First-principles data

Formula & Symmetry & Case & Theory & Remark & Surface energy γ [J/m2] \\
\hline
VNbO4 & Cmm2 & (1 0 0) facet, slab thickness = 9.9 Å & r²SCAN & doubtful: it includes the strain energy of another functional's geometry & 1.1 \\
Rb2PdBr4Cl2 & I4/mmm & (1 0 1) facet, slab thickness = 11.8 Å & rev-vdW-DF2 & doubtful: it includes the strain energy of another functional's geometry & 0.2 \\
MgAgInSe3 & Cm & (0 1 0) facet, slab thickness = 6.4 Å & LAK & doubtful: it includes the strain energy of another functional's geometry & 0.5 \\
Hf3Co2Au3 & P-62m & (10-10) facet, slab thickness = 18.0 Å & N12 & doubtful: it includes the strain energy of another functional's geometry & 2.4 \\
Pd3Au4Cu & C2/m & (0 1 0) facet, slab thickness = 4.0 Å & EAM (force field) & - & 1.3 \\
Ta3W4Mo & P4/mmm & (110) surface, 4.5 Å film & HSE & doubtful: it includes the strain energy of another functional's geometry & 3.3 \\
TaNbVW & F-43m & (1 1 0) facet, slab thickness = 6.7 Å & HISS+SOC & doubtful: it includes the strain energy of another functional's geometry & 2.9 \\
CaZnGa3 & I4mm & (100) surface, 6.2 Å film & GGA-PBEsol & - & 1.0 \\
Mg5Bi & R32 & (10-10) facet, slab thickness = 4.8 Å & HSE03 & doubtful: it includes the strain energy of another functional's geometry & 0.6 \\
SrAuAg & Pnma & (1 1 0) facet, slab thickness = 6.0 Å & GGA-PBEsol & - & 0.9 \\
Hf3Si & Pm-3m & (111) surface, 4.9 Å film & HSE & doubtful: it includes the strain energy of another functional's geometry & 1.8 \\
Ca2Rh6B & Fm-3m & (1 1 1) facet, slab thickness = 4.7 Å & HSE & doubtful: it includes the strain energy of another functional's geometry & 1.5 \\